Simulation summary

Formula  System  Method  Remark  Result
indium gallium oxide (amorphous, 1 In per 1 Ga)  O atom (bonded to 1 In and 2 Ga at 1.88 to 2.17 Å), defect-free quenched configuration #8  HSE06 on r2SCAN geometries  such values missed their lab check; a learned potential made the glass  ¹⁷O NMR quadrupolar coupling parameter C_Q 4.67 MHz
gallium zinc oxide (amorphous, 5 Ga per 1 Zn)  O atom (bonded to 3 Ga at 1.83 to 1.94 Å), defect-free quenched configuration #8  r²SCAN  such values missed their lab check; a learned potential made the glass; the sign means little, as η is near 1  ¹⁷O NMR quadrupolar coupling parameter C_Q -5.23 MHz; quadrupolar asymmetry parameter η_Q 0.91
indium zinc oxide (amorphous, 1 In per 3 Zn)  O atom (bonded to 4 Zn; 2.61 Å from the defect) at an O vacancy with one H 2.4 Å away (charge -1; as H on metal; the missing O was bonded to 1 In and 3 Zn; the metals nearest to the vacant site are In at 1.7 Å, Zn at 1.8 Å, Zn at 2.0 Å, Zn at 2.3 Å and In at 3.3 Å)  HSE06 on r2SCAN geometries  such values missed their lab check; a learned potential made the glass; it may ionize in a larger cell; metals trap two of the electrons, and in HSE06 such forms are almost never as stable as charge +1  ¹⁷O NMR quadrupolar coupling parameter C_Q -1.92 MHz
gallium zinc oxide (amorphous, 2 Ga per 1 Zn)  O atom (bonded to 2 Ga and 1 Zn at 1.82 to 1.89 Å), defect-free quenched configuration #4  HSE06 on r2SCAN geometries  such values missed their lab check; a learned potential made the glass  ¹⁷O NMR quadrupolar coupling parameter C_Q 5.85 MHz
amorphous In-Ga-Zn oxide (In:Ga:Zn = 2:3:1)  O atom (bonded to 3 In and 1 Ga; to 2 In and 1 Ga without the defect; 3.34 Å from the defect) at interstitial H (charge -1; as a hydroxyl; nearest metals Ga at 2.3 Å, In at 2.8 Å, In at 2.8 Å, In at 2.9 Å and Ga at 2.9 Å)  LAK on r2SCAN geometries  such values missed their lab check; a learned potential made the glass; metals trap two of the electrons, and in HSE06 such forms are almost never as stable as charge +1; includes a lasting rearrangement of the glass  ¹⁷O NMR quadrupolar coupling parameter C_Q 1.98 MHz
underdense amorphous InGaZnO₄ of density 4.75 g/cm³  O atom (bonded to 2 In and 2 Zn; 2.86 Å from the defect) at an O vacancy holding two H (charge 0; as two H on metals; the missing O was bonded to 1 In and 3 Zn; nearest metals Zn at 1.8 Å, In at 1.9 Å, Zn at 2.0 Å, Zn at 3.2 Å and Zn at 3.2 Å)  r²SCAN  such values missed their lab check; a learned potential made the glass; includes a lasting rearrangement of the glass  ¹⁷O NMR quadrupolar coupling parameter C_Q 2.06 MHz; quadrupolar asymmetry parameter η_Q 0.81
amorphous In-Ga-Zn oxide (In:Ga:Zn = 3:2:1)  O atom (bonded to 4 In; 3.24 Å from the defect) at an O vacancy holding one H (charge -1; as H on metal; the missing O was bonded to 3 In; nearest metals In at 1.9 Å, In at 2.0 Å, In at 2.4 Å, In at 3.0 Å and Ga at 3.5 Å)  LAK on r2SCAN geometries  such values missed their lab check; a learned potential made the glass; metals trap two of the electrons, and in HSE06 such forms are almost never as stable as charge +1  ¹⁷O NMR quadrupolar coupling parameter C_Q 1.53 MHz
gallium zinc oxide (amorphous, 1 Ga per 1 Zn)  O atom (bonded to 2 Ga and 1 Zn at 1.81 to 1.97 Å), defect-free quenched configuration #3  r²SCAN  such values missed their lab check; a learned potential made the glass  ¹⁷O NMR quadrupolar coupling parameter C_Q 5.43 MHz; quadrupolar asymmetry parameter η_Q 0.77
indium zinc oxide (amorphous, 2 In per 1 Zn)  O atom (bonded to 3 In and 1 Zn; 3.90 Å from the defect) at an O vacancy holding one H (charge +1; as H on metal; the missing O was bonded to 4 In; nearest metals In at 2.1 Å, In at 2.2 Å, In at 2.4 Å, In at 2.8 Å and Zn at 3.7 Å)  LAK on r2SCAN geometries  such values missed their lab check; a learned potential made the glass; the structure isn't a minimum in HSE06; the sign means little, as η is near 1  ¹⁷O NMR quadrupolar coupling parameter C_Q -3.09 MHz
amorphous multicomponent oxide with In, Ga and Zn cations in a mole ratio of 4:1:1  O atom (bonded to 4 In at 2.12 to 2.28 Å), defect-free quenched configuration #7  HSE06 on r2SCAN geometries  such values missed their lab check; a learned potential made the glass  ¹⁷O NMR quadrupolar coupling parameter C_Q 2.14 MHz
amorphous multicomponent oxide with In, Ga and Zn cations in a mole ratio of 1:3:2  O atom (bonded to 1 In, 1 Ga and 1 Zn; 3.41 Å from the defect) at interstitial H (charge +1; as a hydroxyl; nearest metals Ga at 2.5 Å, Ga at 2.5 Å, Ga at 3.3 Å, Zn at 3.4 Å and Ga at 3.5 Å)  HSE06 on r2SCAN geometries  such values missed their lab check; a learned potential made the glass  ¹⁷O NMR quadrupolar coupling parameter C_Q 5.35 MHz
indium gallium oxide (amorphous, 3 In per 1 Ga)  O atom (bonded to 4 In at 2.09 to 2.64 Å), defect-free quenched configuration #7  HSE06 on r2SCAN geometries  such values missed their lab check; a learned potential made the glass  ¹⁷O NMR quadrupolar coupling parameter C_Q 3.45 MHz
gallium zinc oxide (amorphous, 1 Ga per 2 Zn)  O atom (bonded to 4 Zn; 2.77 Å from the defect) at an O vacancy holding one H (charge +1; as H on metal; the missing O was bonded to 1 Ga and 3 Zn; nearest metals Ga at 1.7 Å, Zn at 2.2 Å, Zn at 2.3 Å, Zn at 2.6 Å and Zn at 3.4 Å)  r²SCAN  such values missed their lab check; a learned potential made the glass  ¹⁷O NMR quadrupolar coupling parameter C_Q -1.78 MHz; quadrupolar asymmetry parameter η_Q 0.43
amorphous multicomponent oxide with In, Ga and Zn cations in a mole ratio of 10:1:1  O atom (neighbours Zn at 1.88 Å (which has 4 O), In at 2.08 Å (6 O), Zn at 2.11 Å (5 O), In at 2.40 Å (6 O); 2.57 Å from the defect) at interstitial H (charge -1; as H on metal; nearest metals Zn at 1.8 Å, In at 1.9 Å, In at 2.9 Å, In at 3.3 Å and In at 3.4 Å)  r²SCAN  such values missed their lab check; a learned potential made the glass; the structure isn't a minimum in HSE06; usually not the lowest form at this charge  ¹⁷O NMR quadrupolar coupling parameter C_Q -1.82 MHz; quadrupolar asymmetry parameter η_Q 0.54
indium gallium oxide (amorphous, 1 In per 5 Ga)  O atom (bonded to 1 In and 2 Ga; 2.44 Å from the defect) at interstitial H (charge +1; as a hydroxyl; nearest metals Ga at 2.4 Å, Ga at 2.6 Å, Ga at 2.9 Å, Ga at 2.9 Å and In at 3.1 Å)  LAK on r2SCAN geometries  such values missed their lab check; a learned potential made the glass; includes a lasting rearrangement of the glass  ¹⁷O NMR quadrupolar coupling parameter C_Q 4.27 MHz
indium zinc oxide (amorphous, 5 In per 1 Zn)  O atom (bonded to 3 In and 1 Zn; 3.45 Å from the defect) at an O vacancy (charge 0; the missing O was bonded to 2 In and 1 Zn; nearest metals Zn at 1.7 Å, In at 2.1 Å, In at 2.5 Å, Zn at 2.7 Å and In at 3.0 Å)  HSE06 on r2SCAN geometries  such values missed their lab check; a learned potential made the glass; it may ionize in a larger cell  ¹⁷O NMR quadrupolar coupling parameter C_Q 5.81 MHz
amorphous multicomponent oxide with In, Ga and Zn cations in a mole ratio of 1:3:6  O atom (bonded to 2 Ga and 1 Zn; 3.86 Å from the defect) at interstitial H (charge -1; as a hydroxyl; nearest metals Zn at 2.4 Å, In at 2.6 Å, Ga at 2.6 Å, Ga at 2.6 Å and Zn at 2.7 Å)  HSE06 on r2SCAN geometries  such values missed their lab check; a learned potential made the glass; metals trap two of the electrons, and in HSE06 such forms are almost never as stable as charge +1  ¹⁷O NMR quadrupolar coupling parameter C_Q 5.45 MHz
In₂O₃ in the amorphous state  O atom (bonded to 3 In; 3.32 Å from the defect) at an O vacancy (charge +2; the missing O was bonded to 3 In; nearest metals In at 2.3 Å, In at 2.4 Å, In at 3.3 Å, In at 3.4 Å and In at 4.0 Å)  r²SCAN  such values missed their lab check; a learned potential made the glass; includes a lasting rearrangement of the glass  ¹⁷O NMR quadrupolar coupling parameter C_Q 5.48 MHz; quadrupolar asymmetry parameter η_Q 0.58
amorphous multicomponent oxide with In, Ga and Zn cations in a mole ratio of 3:1:2  O atom (bonded to 3 In and 1 Zn; 3.13 Å from the defect) at two interstitial H from a split H2 (charge 0; as one H on metal and a hydroxyl; the metals nearest to either H are Zn at 1.6 Å, Zn at 1.9 Å, Ga at 2.3 Å, Zn at 2.5 Å and In at 2.7 Å)  LAK on r2SCAN geometries  such values missed their lab check; a learned potential made the glass; includes a lasting rearrangement of the glass  ¹⁷O NMR quadrupolar coupling parameter C_Q -2.01 MHz
indium zinc oxide (amorphous, 1 In per 5 Zn)  O atom (bonded to 2 In and 2 Zn at 1.96 to 2.20 Å), defect-free quenched configuration #4  r²SCAN  such values missed their lab check; a learned potential made the glass; the sign means little, as η is near 1  ¹⁷O NMR quadrupolar coupling parameter C_Q -2.67 MHz; quadrupolar asymmetry parameter η_Q 0.98
indium gallium oxide (amorphous, 1 In per 2 Ga)  O atom (bonded to 2 In and 1 Ga; 2.74 Å from the defect) at interstitial H (charge -1; as a hydroxyl; nearest metals In at 2.5 Å, In at 2.5 Å, Ga at 2.5 Å, Ga at 2.6 Å and In at 2.6 Å)  HSE06 on r2SCAN geometries  such values missed their lab check; a learned potential made the glass; metals trap two of the electrons, and in HSE06 such forms are almost never as stable as charge +1  ¹⁷O NMR quadrupolar coupling parameter C_Q 5.89 MHz
amorphous In-Ga-Zn oxide (In:Ga:Zn = 1:4:1)  O atom (bonded to 2 In and 2 Ga; 3.33 Å from the defect) at an O vacancy holding two H (charge +2; as one H on metal and a hydroxyl; the missing O was bonded to 1 In, 1 Ga and 2 Zn; nearest metals Zn at 1.9 Å, Zn at 2.0 Å, Ga at 2.2 Å, In at 2.4 Å and Ga at 3.5 Å)  LAK on r2SCAN geometries  such values missed their lab check; a learned potential made the glass; the structure isn't a minimum in HSE06  ¹⁷O NMR quadrupolar coupling parameter C_Q -2.52 MHz
amorphous multicomponent oxide with In, Ga and Zn cations in a mole ratio of 5:1:6  O atom (bonded to 3 In and 1 Zn; 2.91 Å from the defect) at an O vacancy holding two H (charge 0; as two H on metals; the missing O was bonded to 1 In and 2 Zn; nearest metals Zn at 1.9 Å, In at 2.1 Å, Zn at 2.1 Å, Zn at 2.8 Å and Zn at 3.0 Å)  HSE06 on r2SCAN geometries  such values missed their lab check; a learned potential made the glass; includes a lasting rearrangement of the glass  ¹⁷O NMR quadrupolar coupling parameter C_Q 1.44 MHz
amorphous multicomponent oxide with In, Ga and Zn cations in a mole ratio of 1:2:1  O atom (bonded to 1 In, 1 Ga and 2 Zn; 3.60 Å from the defect) at an O vacancy with one H 2.3 Å away (charge -1; as H on metal; the missing O was bonded to 1 In, 2 Ga and 1 Zn; the metals nearest to the vacant site are Ga at 1.6 Å, In at 1.7 Å, Ga at 2.5 Å, Zn at 2.6 Å and In at 3.7 Å)  HSE06 on r2SCAN geometries  such values missed their lab check; a learned potential made the glass; metals trap two of the electrons, and in HSE06 such forms are almost never as stable as charge +1  ¹⁷O NMR quadrupolar coupling parameter C_Q 1.47 MHz
indium zinc oxide (amorphous, 1 In per 1 Zn)  O atom (bonded to 3 In and 1 Zn; 3.39 Å from the defect) at interstitial H (charge -1; as a hydroxyl; nearest metals In at 2.5 Å, In at 2.7 Å, In at 2.8 Å, In at 2.8 Å and In at 3.1 Å)  r²SCAN  such values missed their lab check; a learned potential made the glass; it may ionize in a larger cell; metals trap two of the electrons, and in HSE06 such forms are almost never as stable as charge +1  ¹⁷O NMR quadrupolar coupling parameter C_Q -1.76 MHz; quadrupolar asymmetry parameter η_Q 0.87
amorphous In-Ga-Zn oxide (In:Ga:Zn = 5:1:3)  O atom (bonded to 2 Ga and 2 Zn; 3.86 Å from the defect) at interstitial H (charge +1; as a hydroxyl; nearest metals Zn at 2.3 Å, Zn at 2.4 Å, Zn at 2.6 Å, In at 2.8 Å and Zn at 3.0 Å)  LAK on r2SCAN geometries  such values missed their lab check; a learned potential made the glass  ¹⁷O NMR quadrupolar coupling parameter C_Q 1.47 MHz
amorphous multicomponent oxide with In, Ga and Zn cations in a mole ratio of 3:1:1  O atom (bonded to 3 In; 3.34 Å from the defect) at an O vacancy holding one H (charge +1; as H on metal; the missing O was bonded to 2 In and 2 Zn; nearest metals Zn at 1.7 Å, Zn at 1.8 Å, In at 2.5 Å, In at 2.7 Å and Zn at 3.6 Å)  r²SCAN  such values missed their lab check; a learned potential made the glass  ¹⁷O NMR quadrupolar coupling parameter C_Q 6.21 MHz; quadrupolar asymmetry parameter η_Q 0.17
Ga₂O₃ in the amorphous state  O atom (bonded to 3 Ga; 2.89 Å from the defect) at an O vacancy (charge +2; the missing O was bonded to 3 Ga; nearest metals Ga at 2.3 Å, Ga at 2.3 Å, Ga at 2.5 Å, Ga at 3.1 Å and Ga at 3.1 Å)  HSE06 on r2SCAN geometries  such values missed their lab check; a learned potential made the glass  ¹⁷O NMR quadrupolar coupling parameter C_Q 5.88 MHz
amorphous multicomponent oxide with In, Ga and Zn cations in a mole ratio of 2:1:3  O atom (bonded to 3 In and 1 Ga; 3.67 Å from the defect) at interstitial H (charge +1; as a hydroxyl; nearest metals In at 2.5 Å, In at 2.6 Å, Ga at 2.6 Å, Zn at 2.7 Å and In at 2.7 Å)  HSE06 on r2SCAN geometries  such values missed their lab check; a learned potential made the glass  ¹⁷O NMR quadrupolar coupling parameter C_Q 3.57 MHz
gallium zinc oxide (amorphous, 1 Ga per 5 Zn)  O atom (bonded to 5 Zn; 3.15 Å from the defect) at an O vacancy with one H 2.1 Å away (charge -1; as H on metal; the missing O was bonded to 1 Ga and 2 Zn; the metals nearest to the vacant site are Ga at 1.4 Å, Zn at 1.7 Å, Zn at 1.7 Å, Zn at 2.9 Å and Ga at 3.2 Å)  LAK on r2SCAN geometries  such values missed their lab check; a learned potential made the glass; metals trap two of the electrons, and in HSE06 such forms are almost never as stable as charge +1  ¹⁷O NMR quadrupolar coupling parameter C_Q -1.11 MHz
amorphous In-Ga oxide (In:Ga = 2:1)  O atom (bonded to 2 In and 2 Ga at 1.87 to 2.33 Å), defect-free, quenched sample 4  HSE06 on r2SCAN geometries  such values missed their lab check; a learned potential made the glass  ¹⁷O NMR quadrupolar coupling parameter C_Q -2.65 MHz